1. chalcopyrite Ga0.5Al0.5As (I-42d, tetragonal): r²SCAN+rVV10 density 4.52 g/cm³, energy above competing phases 4 meV/atom, cohesive energy 3.74 eV/atom
2. Ti3Cu2O (P4132): DFT (r2SCAN) density 6.32 g/cm³, energy above competing phases 38 meV/atom, cohesive energy 5.14 eV/atom, states at Fermi level 0.67 per eV per atom
3. (SeOF3)(AsF6) (Pnma): r²SCAN+rVV10 density 3.55 g/cm³, energy above competing phases 140 meV/atom, cohesive energy 3.18 eV/atom
4. NbFeB (P-62m): DFT (r2SCAN) density 7.95 g/cm³, energy above competing phases 60 meV/atom, cohesive energy 6.25 eV/atom, states at Fermi level 0.40 per eV per atom